Calculated properties

According to PBEsol, Ni6HfSb (P4/mmm, #123) has an E_f of -0.4 eV/atom.
According to SevenNet-l3i5 (machine-learned potential), Ir7Fe (Fm-3m, #225) (remark: not the ground state) has an E_f of 0.0 eV/atom.
According to SG4, Ir3SrB2 (P6/mmm, #191) has an E_f of -0.5 eV/atom.
At the SevenNet-l3i5 (machine-learned potential) level, tetragonal SZO (I4/mcm, #140) shows an E_f of -3.2 eV/atom. Experimentally, SrZrO3 (Pnma) has a formation enthalpy of -1778.2 kJ/mol (298 K).
At the rVV10 level, Sn3S4Se2 (Cm, #8) shows an E_f of -0.4 eV/atom.
According to MACE-MPA-0 (machine-learned potential), TaSrO3 (Imma, #74) has an E_f of -3.0 eV/atom.
At the LDA level, BiScO4 (Cmmm, #65) shows an E_f of -2.1 eV/atom.
At the PBEsol level, CaZn3Te4 (P-4m2) shows an E_f of -0.6 eV/atom.